Simulation summary

PET-OMat-S (machine-learned potential) gives Fe4CoGa2 (space group R-3m) an energy of formation of -0.13 eV per atom.